Computed values

We ran r2SCAN on TaMoSi [Cmcm, orthorhombic] and found that its mean density of states in a window of roughly ±0.2 eV centred on E<sub>F</sub> is 0.467 states/eV per atom, its intraband plasma frequency ω<sub>p</sub> (isotropic average) is 4.613 eV and its ρ<sub>0λ</sub> averaged over transport directions is 12.89 10⁻¹⁶ Ω m².